{"formula": "amorphous phase of In-Ga-Zn-O with 1:4:1 cation stoichiometry", "case": "O atom (bonded to 1 In and 2 Ga; 3.80 Å from the defect) at interstitial H (charge +1; as a hydroxyl; nearest metals Ga at 2.4 Å, Ga at 2.6 Å, In at 2.6 Å, Zn at 2.8 Å and In at 3.3 Å)", "xc": "DFT (r2SCAN)", "remark": "such values missed their lab check; a learned potential made the glass; includes a lasting rearrangement of the glass", "C_Q (e²qQ/h) of ¹⁷O [MHz]": 4.87, "quadrupole asymmetry parameter η": 0.22}
{"formula": "monoclinic HfO2", "case": "interstitial Rh, charge +2, spin 1/2, about Ci symmetry, nucleus: Rh with 4 O at 2.00 to 2.01 Å and 2 Hf at 2.57 Å, part of the defect and with the most spin", "xc": "DD-PBE0 on HSE06 geometries", "remark": "transition-metal guests' couplings missed their lab check; the orbital term is left out, and may be large", "Fermi contact hyperfine coupling of ¹⁰³Rh [MHz]": -100, "anisotropic ¹⁰³Rh hyperfine constant b (A∥ = a + 2b) [MHz]": -19.4}
{"formula": "interstitial O near the a-Al2O3/a-In3GaZn2O8 interface", "case": "d = 2.2 Å from interface 1 (a-Al2O3 side), Al_1In_1O_1 neighbour shell at q = +2, Al_2In_1 at q = -2", "xc": "DFT (r2SCAN)", "remark": "one site in one model; not converged with the cell's size; the same calculation in HSE06 missed its lab check", "Hubbard U of the defect level, U_eff, with q = 0 as the middle charge state [eV]": 0.62}
{"formula": "Re adatom on free-standing 1H-MoSe2 monolayer with a MoSe_6 vacancy, one Mo removed with all six nearest Se", "xc": "RPBE on r2SCAN+rVV10 geometries", "remark": "the same calculation in r2SCAN+rVV10 missed its lab check; includes a lasting relaxation of the sheet; the empty opening is metastable; a lower state that displaces an atom of the sheet isn't counted", "E_sheet + E_free atom − E_sheet+atom at the most stable site [eV]": 7.12, "ΔE at the most stable site, relative to an adatom on the defect-free sheet [eV]": -6.55}
{"formula": "the aqueous oxidation of the Si-H bond of SiH(SiH3)F-H (a cluster model of silicon) by HO2⁻", "case": "3 further explicit waters, etchant at 1 mol/L, multistep oxidation", "xc": "ωB97M-V/SMD//B3LYP-D4", "remark": "this method missed its lab check", "electronic energy of the intermediate adduct with respect to the isolated reactants [kJ/mol]": -92.4, "ΔE_elec of the product complex vs. separated reactants [kJ/mol]": -517.4}
{"formula": "single gold atom adsorbed on a suspended BiOCl monolayer", "xc": "rev-vdW-DF2", "remark": "depends on the cell's size; the same atoms are lower as another defect; not checked against measurements", "formation energy of the neutral defect relative to bulk fcc Au [eV]": 2.47}
{"formula": "gaseous AlH2(OH2)", "case": "name: aquadihydridoaluminium", "xc": "binary-encounter-Bethe (BEB) theory on Hartree-Fock orbitals with an ωB97M-V threshold", "remark": "this method missed its lab check", "peak electron-impact total ionization cross section (TICS) [Å²]": 7.07}
{"formula": "bare Cu(100)", "case": "O atom (bonded to N) of intact adsorbed NO, coverage 0.99 per nm²", "xc": "PBEsol ΔSCF on r2SCAN+rVV10 geometries", "remark": "not checked against measurements", "O 1s BE shift from O with 2 bonded H neighbors in H2O vapor (WF of the adsorbate-free surface added) [eV]": -4.97}
{"formula": "reaction SiH4* → SiH3* + H* on Si-terminated IrSi(011) (axes b < a < c) precovered with 2.5 CH2CHCH2 per nm²", "case": "1.57 nm² surface supercell", "xc": "harmonic transition-state theory on optB88-vdW//rev-vdW-DF2", "remark": "the same calculation in rev-vdW-DF2 missed its lab check on clean surfaces' barriers; any barrier to entering the layer is left out", "log10 of the reactive sticking probability at 300 °C, assuming no blocking by the layer": -1.9}
{"formula": "diamond cubic Si", "sg": "Fd-3m", "case": "Pt on Si's site next to Sb on Si's site, charge +1, atom: Si with 1 Pt at 2.34 Å and 3 Si at 2.35 to 2.38 Å, 2.3 Å from the defect", "xc": "r2SCAN ΔSCF", "remark": "such values missed their lab check; one k-point can split like atoms by about 0.3 eV; the frozen core may make Si's shifts 10 to 20% too large", "initial-state contribution to the Si 2p core-level shift relative to the perfect crystal [eV]": 0.63}
{"formula": "Ga_Si substitutional defect near the Si3N4/Al0.25Ga0.75N interface, polar-face model", "case": "2.8 Å into the amorphous Si3N4 from interface 2, the N face, (000-1), of Al0.25Ga0.75N against Si3N4, at a site bonded to 4 N", "xc": "HISS", "remark": "one site in one model; not converged with the cell's size; the same calculation in HSE06 missed its lab check", "Hubbard U of the defect level, U_eff, with q = -1 as the middle charge state [eV]": 3.82, "Hubbard U of the defect level, U_eff, with q = -2 as the middle charge state [eV]": -0.62}
{"formula": "H_i defect in amorphous In-Sn oxide, cation ratio In:Sn = 9:1", "xc": "DD-PBE0", "remark": "a learned potential made the glass; not checked against measurements", "standard deviation across samples of the (+1/-1) charge transition level, using the most stable site for each charge state (hydride only for charge -1) [eV]": 0.12}
{"formula": "AlN(10-10), with one OH on each top Al and one H on each top N", "case": "Cl atom (bonded to B; accepting an H bond from O; one of 3 alike) of intact adsorbed BCl3, coverage 1.08 per nm²", "xc": "r2SCAN ΔSCF on r2SCAN+rVV10 geometries", "remark": "not checked against measurements; the surface is metastable, as it has a lower form; a bond of the surface opens", "Cl 2p3/2 binding energy shift relative to Cl bonded to B in gas-phase BCl3 [eV]": -3.51, "Cl 2p3/2 CLS in the initial-state approximation, relative to Cl bonded to B in isolated BCl3 molecules [eV]": -2.13, "screening contribution to the Cl 2p3/2 binding energy shift with respect to Cl bound to B in gaseous BCl3 [eV]": -1.38}
{"formula": "4H-SiC", "case": "P replacing Si complexed with B replacing Si, 4H polytype, charge 0, Cs symmetry, atom: the defect's B, with 4 C as neighbours", "xc": "DFT (r2SCAN)", "remark": "the defect has a further local mode, which wasn't calculated", "largest wavenumber from the one-atom partial Hessian (rest of the lattice frozen) [1/cm]": 648, "middle principal Einstein frequency of the atom with the rest of the lattice held fixed [1/cm]": 626, "Einstein wavenumber along the softest principal axis (all other atoms fixed) [1/cm]": 558}
{"formula": "GaSb (F-43m) with Ge on 6.25% of the Ga sites (1.1×10²¹ cm⁻³)", "case": "periodic array of neutral dopants, at the undoped r2SCAN+rVV10 lattice, no spin-orbit coupling", "xc": "DFT (r2SCAN)", "remark": "the same calculation in HSE06 missed its lab check", "computed change in E_g with doping (host-like valence edge to host-like conduction edge) [eV]": -0.207}
{"formula": "amorphous indium-zinc oxide (1:3 In:Zn)", "case": "O atom (bonded to 1 In and 3 Zn; 3.69 Å from the defect) at interstitial H (charge -1; as a hydroxyl; nearest metals Zn at 2.2 Å, Zn at 2.4 Å, Zn at 2.5 Å, Zn at 2.5 Å and Zn at 2.6 Å)", "xc": "LAK on r2SCAN geometries", "remark": "such values missed their lab check; a learned potential made the glass; it may ionize in a larger cell; metals trap two of the electrons, and in HSE06 such forms are almost never as stable as charge +1", "C_Q (e²qQ/h) of ¹⁷O [MHz]": -0.90}
{"formula": "structurally amorphous Ir36Ta54N10", "case": "liquid-quenched", "xc": "DFT (PBEsol)", "remark": "not fully relaxed; a learned potential made the glass", "mass density [g cm⁻³]": 17.9}
{"formula": "(101)-oriented α-cristobalite SiO2 with 4.9 single surface silanol groups per square nanometer", "case": "etch step (*O)3SiF + H2O(g) → (*O)2SiF(OH) + *OH (H2O breaking the Si-O back bond; biaxially strained by +4%), 1.76 nm² supercell", "xc": "r2SCAN+rVV10", "remark": "the reference surface relaxed to a lower form", "bond length d_Si–O in the product for the bond formed in the reaction [Å]": 1.63, "bond length d_O–H in the product for the bond formed in the reaction [Å]": 0.96}
{"formula": "HCl(ads) → Cl(ads) + H(ads) on TaSi2(10-12) (Si termination) with 9.2 Cl nm⁻² preadsorbed", "case": "1.53 nm² surface supercell", "xc": "harmonic transition-state theory on optB88-vdW//rev-vdW-DF2", "remark": "the same calculation in rev-vdW-DF2 missed its lab check on clean surfaces' barriers; the surface itself rearranges; the layer has a lower arrangement that the search missed; the layer rearranges into a higher form than its reference, and a lower one may exist; may include a further rebuilding of the surface; the layer is metastable", "log10 of the forward rate coefficient in s⁻¹ at 200 °C": -3.0, "log10 of the forward rate coefficient in s⁻¹ at 300 °C": -0.5, "log10 of the forward rate coefficient in s⁻¹ at 400 °C": 1.3}
{"formula": "near-interface Si dangling bond backed by three O, SiO2 on Si(110)", "case": "4.3 Å into the amorphous SiO2 from interface 2, total charge 0, reaction: Si-H + HF → Si-F + H2", "xc": "r2SCAN+rVV10", "remark": "one path at one site in one model; the reactants have a lower arrangement; not checked against measurements", "initial-state energy relative to the isolated neutral passivated site and gas-phase HF [eV]": -0.15}
{"formula": "LaF3(0001)", "case": "ligand transfer F* + SiF2Cl2 → Cl* + SiF3Cl, which hands Cl to a top La atom (originally bonded to 9 F), 1.33 nm² cell", "xc": "RPBE//r2SCAN+rVV10", "remark": "r2SCAN+rVV10 missed its lab check on barriers; a higher saddle may lie on the way; other bonds change too", "activation energy from the adsorbed state [eV]": 0.16}
{"formula": "tetragonal SrTiO3", "sg": "I4/mcm", "case": "Ag on Ti's site, charge -3", "xc": "DFT (r2SCAN)", "remark": "such values missed their lab check", "initial-state O 1s core-level binding-energy shift relative to the perfect crystal, averaged over 6 atoms 2.2 Å from the defect center [eV]": -0.22}
{"formula": "reaction Ru(hfac)2(CO)2* + O* → Ru(hfac)2(CO)* + CO2* on Ru(0001) precovered with 5.0 O per nm²", "case": "1.59 nm² cell, hfac: hexafluoroacetylacetonate", "xc": "RPBE//rev-vdW-DF2", "remark": "the barrier may be too high, as the path starts above the reactants' lowest state; a lower path, on which other bonds change too, may exist", "E_act vs. separately adsorbed reactants [eV]": 1.88}
{"formula": "amorphous gallium-zinc oxide (1:2 Ga:Zn)", "case": "Ga atom (neighbours O at 1.81, 1.85, 1.86 and 1.91 Å; nearest metal Zn at 2.77 Å; 4.57 Å from the defect) at an O vacancy holding one H (charge 0; as H on metal; the missing O was bonded to 2 Ga and 1 Zn; nearest metals Ga at 1.7 Å, Ga at 2.0 Å, Zn at 2.1 Å, Zn at 2.5 Å and Zn at 3.4 Å)", "xc": "HSE06 on r2SCAN geometries", "remark": "not checked against measurements; a learned potential made the glass; this method's Ga and In couplings were 30 to 70% too small in two measured radicals; the isotropic part lacks core polarization; this form is never the stable one in HSE06", "isotropic component of the ⁶⁹Ga hyperfine coupling tensor [MHz]": 45.3, "principal ⁶⁹Ga hyperfine coupling constant of smallest magnitude [MHz]": 43.3, "⁶⁹Ga HFC tensor principal value of intermediate magnitude [MHz]": 43.8, "principal value of A(⁶⁹Ga) with the largest magnitude [MHz]": 49.0}